Computed values

## MgTiRh₄Zn₂ in No. 123, ordered, space group P4/mmm, 33% unlike pairs
r2SCAN+SOC results
remark: doubtful: it includes the strain energy of another functional's geometry
total energy minus that of the P4/mmm configuration in which 100% of pairs are unlike: 9.533 meV per atom